{"formula": "VNbCN", "sg": "P3m1", "xc": "DFT (PBE)", "heat of formation [eV per atom]": -0.64}
{"formula": "Al3 C3 In1", "sg": "P-6m2, no. 187", "xc": "MACE-MPA-0 (machine-learned potential)", "heat of formation [eV per atom]": 0.27}
{"formula": "O4 Pb1 Zr1", "sg": "I4_1/amd, no. 141", "xc": "DFT (PBEsol)", "heat of formation [eV per atom]": -2.02}
{"formula": "Sc2TaNbN4O2", "sg": "Amm2", "xc": "revPBE", "remark": "doubtful: it includes the strain energy of another functional's geometry", "heat of formation [eV per atom]": -1.73}
{"formula": "C3Si7", "sg": "Imm2", "xc": "DFT (PBE)", "heat of formation [eV per atom]": 0.10}
{"formula": "CaY2Te2Se2", "sg": "P2/m", "xc": "DFT (r2SCAN)", "remark": "doubtful: it includes the strain energy of another functional's geometry", "heat of formation [eV per atom]": -1.98}
{"formula": "alpha-GeSe", "sg": "Pnma", "xc": "optB88-vdW", "remark": "doubtful: it includes the strain energy of another functional's geometry", "heat of formation [eV per atom]": -0.28, "measured": "formation enthalpy -50.3 kJ/mol (298.15 K)"}
{"formula": "Bi2Sb2SeTe5", "sg": "P2/m", "xc": "PBE+D3(BJ)", "heat of formation [eV per atom]": -0.20}